First-principles data

With PET-MAD-S 1.6 (machine-learned potential), we obtain for Li4AsF (space group R-3m) (remark: without LO-TO splitting) a highest Γ-point phonon frequency of 628 cm^-1.